Simulation summary

ordered Mg0.5Zn0.5O (#122), mobile holes (h⁺) | r2SCAN + spin-orbit coupling | S at carrier concentration 1e+18 cm⁻³ and T = 900 K: 879 μV K⁻¹ | S at carrier concentration 1e+19 cm⁻³ and T = 900 K: 681 μV K⁻¹ | S at carrier concentration 1e+20 cm⁻³ and T = 900 K: 483 μV K⁻¹ | S at carrier concentration 1e+21 cm⁻³ and T = 900 K: 287 μV K⁻¹
Bi2ZnO4 (C2/m), electrons | r2SCAN + spin-orbit coupling | S at carrier concentration 1e+18 cm⁻³ and T = 900 K: -630 μV K⁻¹ | S at carrier concentration 1e+19 cm⁻³ and T = 900 K: -432 μV K⁻¹ | S at carrier concentration 1e+20 cm⁻³ and T = 900 K: -238 μV K⁻¹ | S at carrier concentration 1e+21 cm⁻³ and T = 900 K: -76 μV K⁻¹
TiTeSe4 (Imma), holes | HSE06 + spin-orbit coupling | S at carrier concentration 1e+18 cm⁻³ and T = 900 K: 181 μV K⁻¹ | S at carrier concentration 1e+19 cm⁻³ and T = 900 K: 245 μV K⁻¹ | S at carrier concentration 1e+20 cm⁻³ and T = 900 K: 161 μV K⁻¹
LiSmGe (#189), electrons in the conduction band | r2SCAN + spin-orbit coupling (remark: The undoped crystal's own electrons and holes change the coefficient by 10 μV/K or more up to 10¹⁹ per cm³ at 300 K, up to 10²⁰ at 600 K and up to 10²⁰ at 900 K, and the second set's often at heavier doping and lower temperature too. Those values hang on the overlap, and on giving electrons and holes the same relaxation time. r2SCAN can close a real gap. In the DFT code and without spin-orbit coupling, HSE06 gives these bands no gap) | S at carrier concentration 1e+18 cm⁻³ and T = 900 K: -33 μV K⁻¹ | S at carrier concentration 1e+19 cm⁻³ and T = 900 K: -37 μV K⁻¹ | S at carrier concentration 1e+20 cm⁻³ and T = 900 K: -60 μV K⁻¹ | S at carrier concentration 1e+21 cm⁻³ and T = 900 K: -38 μV K⁻¹
Sr2PtTeO6 (#12), electrons in the conduction band | HSE06 + spin-orbit coupling | S at carrier concentration 1e+18 cm⁻³ and T = 900 K: -756 μV K⁻¹ | S at carrier concentration 1e+19 cm⁻³ and T = 900 K: -558 μV K⁻¹ | S at carrier concentration 1e+20 cm⁻³ and T = 900 K: -363 μV K⁻¹ | S at carrier concentration 1e+21 cm⁻³ and T = 900 K: -184 μV K⁻¹
BaAl2O4 (#40), electrons in the conduction band | HSE06 + spin-orbit coupling | S at carrier concentration 1e+18 cm⁻³ and T = 900 K: -535 μV K⁻¹ | S at carrier concentration 1e+19 cm⁻³ and T = 900 K: -339 μV K⁻¹ | S at carrier concentration 1e+20 cm⁻³ and T = 900 K: -157 μV K⁻¹
Lu4Zr3O12 (P-1), holes | r2SCAN + spin-orbit coupling (remark: The holes are so heavy that they may hop rather than move in bands, which the calculation assumes) | S at carrier concentration 1e+18 cm⁻³ and T = 900 K: 877 μV K⁻¹ | S at carrier concentration 1e+19 cm⁻³ and T = 900 K: 679 μV K⁻¹ | S at carrier concentration 1e+20 cm⁻³ and T = 900 K: 480 μV K⁻¹ | S at carrier concentration 1e+21 cm⁻³ and T = 900 K: 283 μV K⁻¹
AlAsO3 (#148), mobile holes (h⁺) | HSE06 + spin-orbit coupling | S at carrier concentration 1e+18 cm⁻³ and T = 900 K: 652 μV K⁻¹ | S at carrier concentration 1e+19 cm⁻³ and T = 900 K: 455 μV K⁻¹ | S at carrier concentration 1e+20 cm⁻³ and T = 900 K: 262 μV K⁻¹ | S at carrier concentration 1e+21 cm⁻³ and T = 900 K: 107 μV K⁻¹